Computed values

Task: estimate the r²SCAN result for Ga5AlP4As2 (P3m1) (+2% strain applied along the [11-20] axis) (remark: without LO-TO splitting).
Answer: top optical phonon 460 cm⁻¹

Task: estimate the SevenNet-0 (machine-learned potential) result for spinel MgV2O4 (Fd-3m) (+1.6% strain applied along the [001] axis) (remark: not the ground state; without LO-TO splitting).
Answer: top optical phonon 589 cm⁻¹

Task: estimate the PET-OMAD-S (machine-learned potential) result for HfZr3N (Pm-3m) (remark: without LO-TO splitting).
Answer: top optical phonon 499 cm⁻¹

Task: estimate the PET-OMat-S+D3(BJ) (machine-learned potential) result for HgMg3Se3Te (P3m1) (+2.4% biaxial strain in the (11-20) plane, other dimensions held) (remark: without LO-TO splitting).
Answer: top optical phonon 283 cm⁻¹

Q: What does r²SCAN give for ScGaAl2N4 (Pmm2) ((001) biaxial strain, ε = +1%) (remark: without LO-TO splitting)?
A: The top optical phonon is 717 cm⁻¹.

Q: What does r²SCAN give for MgPbSSe (R3m) (remark: without LO-TO splitting)?
A: The top optical phonon is 233 cm⁻¹.

Task: estimate the PET-OMat-S (machine-learned potential) result for CuGa2PSe2 (I-4m2) (remark: without LO-TO splitting).
Answer: top optical phonon 340 cm⁻¹

Task: estimate the GGA-PBEsol result for RuB (P6_3/mmc) (remark: without LO-TO splitting).
Answer: top optical phonon 756 cm⁻¹

Q: What does GGA-PBEsol give for Hf2IrCo3 (R-3m) (remark: doubtful: it relaxed to a cell whose proportions differ from the given one's by over 8%; without LO-TO splitting)?
A: The top optical phonon is 319 cm⁻¹.

Task: estimate the PET-MAD-S 1.6+D3(BJ) (machine-learned potential) result for Y2WN4 (Fddd) (remark: without LO-TO splitting).
Answer: top optical phonon 916 cm⁻¹

Q: What does HSE give for Zr5TiSn2 (I4/mmm) (remark: without LO-TO splitting)?
A: The top optical phonon is 199 cm⁻¹.

Q: What does HSE give for Hf2ZrInC (P4/mmm) (cell parameters taken from Hf2TiInC) (remark: without LO-TO splitting)?
A: The top optical phonon is 812 cm⁻¹.

Q: What does HSE give for ThTeF2 (Pmmn) (remark: without LO-TO splitting)?
A: The top optical phonon is 384 cm⁻¹.

Task: estimate the PET-OMat-S (machine-learned potential) result for Pb2Sn2Se2STe (Cm) (+1% biaxial strain in the (001) plane) (remark: without LO-TO splitting).
Answer: top optical phonon 161 cm⁻¹

Task: estimate the HSE result for SiGe7 (P-4m2) (pressurized to 4 GPa) (remark: without LO-TO splitting).
Answer: top optical phonon 423 cm⁻¹

Task: estimate the PET-OMat-S (machine-learned potential) result for Hf2RhCu3 (P4mm) (pressurized to 16 GPa) (remark: without LO-TO splitting).
Answer: top optical phonon 227 cm⁻¹